Computed values

| compound | space group | system | theory | remark | work function [eV] | observed |
|---|---|---|---|---|---|---|
| NiSi(110) surface | Pnma | outer planes as cut: Ni2/Si/Si/Ni at depths of 0.0/0.5/0.9/1.4 Å, axes: 5.2 × 3.4 × 5.6 Å | r2SCAN+rVV10//rev-vdW-DF2 | not checked against measurements | 4.57 | NiSi (Pnma): work function 4.84 eV |
| Rh2Si(012) surface | Pnma | outer planes as cut: Rh/Rh/Si/Si at depths of 0.0/0.1/0.3/0.5 Å, axes: 5.5 × 3.9 × 7.4 Å | RPBE//rev-vdW-DF2 | not checked against measurements | 4.47 | - |